Calculated properties

Cd5ZnS6 in Pm, no. 6, Vac_S[0] (site 2 of 6), 24-atom supercell, referenced to the pure elements
functional: r²SCAN
defect formation energy: 2.93 eV

ZrPd2Al5, (100) slab, ~10 Å thick, indexed on the ordered crystal's axes, outermost Al replaced by Cd
functional: HISS
DOS within ~0.2 eV of E_F: 0.373 states/eV per atom